DFT results

## CdTi2C (P6_3/mmc, #194)
PBEsol results
atomic volume: 14.5 Å^3/atom

## Ga3Co2Y (Cmcm, #63)
r2SCAN results
rigidity modulus: 52 GPa
E: 136 GPa

## SnPd2Ba (Pnma, #62), nonmagnetic calculation
r2SCAN results
formation energy per atom: -0.73 eV per atom

## HgAg2GeSe2S2 (C2, #5)
HSE06 results
theoretical band gap: 0.93 eV